AIS (space group P3m1) | PET-OMat-S (machine-learned potential) | formation energy -0.4 eV/atom